[r2SCAN] (001)-oriented Au6Cu5 surface [Immm], 11.8 Å film: surface energy γ = 1.2 J/m²
[PBEsol] YScInN3 [Pmmn], (010) surface, 7.1 Å film: calculated energy gap = 1.2 eV